Computed values

Crystal	Symmetry	System	Functional	Remark	Result
Ru(0001) with a quarter monolayer of atomic oxygen adsorbed at hcp hollows in a (2×2) arrangement	-	surface Ru atom (bonded to 9 Ru, and to Cl of the adsorbate; 1.2 Å below the adsorbate-free surface's top heavy atom; one of 3 alike) beside reacted Si(nPr)Cl3 (split into C3H7ClSi (on O and Ru) and 2 × Cl (on Ru)), adsorption density 0.99 nm⁻²	r2SCAN+rVV10	other products may be lower	lower end of the Ru–Ru bond-length range 2.58 angstrom; length of the longest ruthenium–ruthenium bond 2.75 angstrom; Ru(surface)-Cl(adsorbate) bond distance 2.55 angstrom
coherent rutile TiO2/GeO2 multilayer with periodic (110) stacking	-	1 and 1 cation planes in turn, stress-free, space group Pmmm	HSE06 on r2SCAN+rVV10 geometries	not checked against measurements	calculated band gap 3.15 eV
amorphous SiO2 with 2.1 OSiMe3 and 2.1 OH per nm²	-	O atom (in C2H4O2; bonded to H and C; donating an H bond to O) of reacted acetic acid (turned into C3H7O2 (with CH3 from the slab, on Si)), adsorption density 0.69 nm⁻²	r2SCAN ΔSCF on r2SCAN+rVV10 geometries	its lab check passed, but had no case like this; one small patch, and a learned potential made the glass; the surface is metastable, as it has a lower form; other products may be lower	BE(O 1s) relative to E_vac of the surface prior to adsorption (single-line experimental calibration) 537.27 eV; EB(O 1s) − EB(substrate O 1s) -0.32 eV; O 1s BE shift from the substrate line (initial-state part only) -0.72 eV; final-state contribution to the O 1s core-level shift relative to the substrate peak 0.40 eV
Sb substituting for Si at the coincidence interface of Si-terminated CoSi2(111) with N-terminated WC-type TaN(0001)	-	substituting on the most compressed Si site, one solute atom per 0.86 nm², matched at 7:12 surface cells, rotated by 10.9°, TaN strained by -2.2% and -2.2%	r2SCAN meta-GGA	not checked against measurements; an idealized interface, with no sites tried inside the TaN; a lower structure may exist; the clean interface may be only metastable; the solute relaxes over 1 Å off that site	bulk-to-segregation-site energy difference for the solute, substitutional in bulk CoSi2 as reference (negative = exothermic segregation) 0.80 eV
CH3C adlayer on Si-terminated CoSi2(111)	-	1.12 nm² surface supercell	rev-vdW-DF2	not checked against measurements; lies above a mixture of thinner and denser layers in rev-vdW-DF2	mean reaction energy per adsorbate for forming the adlayer from CH4(g) and H2(g), at 1.8 nm⁻² 2.44 eV
hydroxylated monoclinic ZrO2(-111), with 4.5 bridging OH per nm²	-	surface Zr atom (bonded to 6 O, and to F of the adsorbate; 1.6 Å below the adsorbate-free surface's top heavy atom) beside reacted CF3COOH (split into C2F3O2 (on Zr) and H (on O)), coverage 0.75 per nm²	r2SCAN ΔSCF on r2SCAN+rVV10 geometries	its lab check passed, but had no case like this; other products may be lower; less sure for a transition metal in a compound	EB(Zr 3d5/2) − EB(substrate Zr 3d5/2) -0.25 eV; Zr 3d5/2 BE shift from the substrate line (initial-state part only) -0.37 eV; final-state contribution to the Zr 3d5/2 core-level shift relative to the substrate peak 0.12 eV
the reaction Mo(C6H6)* + O* → Mo* + cyclo[CH(O)CHCHCHCHCH]* on Mo(110)	-	-	harmonic transition-state theory on r2SCAN+rVV10//rev-vdW-DF2	the same calculation in rev-vdW-DF2 missed its lab check on barriers; only an estimate, as no saddle converged	log10 of the forward rate constant in s⁻¹ at 200 °C, per site at unit coverages -9.1; log10 of the forward rate constant in s⁻¹ at 300 °C, per site at unit coverages -5.3; log10 of the forward rate constant in s⁻¹ at 400 °C, per site at unit coverages -2.6; log10(k_rev/s⁻¹) at 300 °C, per site at unit coverages 12.6
InGaZnO4 with an amorphous structure	-	In atom (with a share of the trapped electrons; neighbours O at 2.18, 2.27, 2.35 and 2.41 Å; nearest metal Zn at 2.74 Å; 1.62 Å from the defect) at an O vacancy (charge 0; the missing O was bonded to 1 In and 3 Zn; nearest metals In at 1.6 Å, Zn at 1.8 Å, Zn at 2.2 Å, Zn at 2.6 Å and In at 3.2 Å)	HSE06 ΔSCF on r2SCAN geometries	not checked against measurements; a learned potential made the glass	In 3d binding energy relative to the average for indium in the defect-free film -0.47 eV
β-Si3N4(0001) surface with 6.0 NH2/nm² and 6.0 NH/nm²	-	reaction N-Hf(NEtMe)3* + N2H4 → N-Hf(NEtMe)2(NHNH2)* + HNEtMe (co-reactant's ligand exchange; following N-H* + Hf(NEtMe)4 → N-Hf(NEtMe)3* + HNEtMe; the grafted Hf is bonded to one NH and one NH2 of the surface), surface cell area 1.50 nm²	rev-vdW-DF2//r2SCAN+rVV10	r2SCAN+rVV10 missed its lab check on barriers; a higher saddle may lie on the way	activation energy from the adsorbed state 1.04 eV; transition-state energy relative to the separated reactants 0.29 eV; barrier for the back reaction of the adsorbed products 0.54 eV
gas-phase dissociation Cr(acac)⁻ → Cr + acac⁻	-	acac: acetylacetonato	ωB97M-V//ωB97X-D3(BJ)	not checked against measurements	ΔE_diss(0 K) 1.22 eV
reaction Rh(CH2CHCHCH2)(Cp)* → Rh(CH2CHCCH2)(Cp)* + H* on Rh(211)	-	-	optB88-vdW//rev-vdW-DF2	this method puts whole depositions too far uphill	ΔrE for separately adsorbed species -0.63 eV
antipolar Pbca HfO2 (211) slab in vacuum (5 cation layers)	-	indexing cell: 10.0 × 5.2 × 5.0 Å, in-plane lattice: relaxed, reference area: as cut, surfaces: bare	PBEsol on r2SCAN+rVV10 geometries	not checked against measurements	surface energy per unit area (mean of both faces) 1.25 J m⁻²; energy above the bulk monoclinic (P21/c) polymorph 391.9 meV per cation; bulk energy of the parent phase with respect to monoclinic P21/c bulk 42.3 meV per cation; absolute vacuum-level difference between the two surfaces 0.00 eV
P21/c monoclinic phase of HfO2 with Mg dopants at 6.25% of cation sites and charge-neutralizing O vacancies at 3.12% of sites	-	epitaxially strained to the (111) plane of the polar phase at 0% biaxial strain, in its own lowest-energy orientation, single Hf30Mg2O62 SQS	DFT (PBEsol)	not checked against measurements; the monoclinic phase is strongly distorted	mean static k value at fixed strain 24.4; low-frequency clamped dielectric constant normal to the film, long axis at about 55° and twofold axis at about 55° to the normal, normal within its acute angle 21.1; average ion-clamped dielectric constant ε∞ 4.81; smallest principal component of the clamped static dielectric tensor 16.2; intermediate principal low-frequency dielectric constant at constant strain, ionic plus electronic 22.4; greatest principal value of the static relative permittivity tensor at zero strain change 34.7
the reaction CH* → C* + H* on Ni/Si-terminated NiSi(111)	-	-	rev-vdW-DF2	-	breaking C-H bond distance at the TS 1.73 angstrom; modulus of the imaginary harmonic frequency of the transition structure on a rigid slab 1031 cm^-1; q_Bader(ads) at the TS -1.97 e; ZPE(TS) − ZPE(reactant state) -0.15 eV
an O vacancy near the interface of amorphous Al2O3 on amorphous InGa3Zn2O8	-	3.1 Å into the amorphous Al2O3 from interface 2, at a site bonded to 3 Al	HSE06 hybrid DFT	one site in one model; one charge is only metastable; a lower structure may be missing; this method missed its lab check; includes rebonding	ΔQ = (Σ mi ΔR_i²)^½ between charge states +2 and 0 15.4 amu^½ Å
TiSi2	Fddd	Rh migration by the vacancy mechanism, on Ti's site, paired with a vacancy of Ti, axes a < b < c	RPBE on r2SCAN geometries	not checked against measurements	vacancy–solute binding energy, positive for attraction 0.41 eV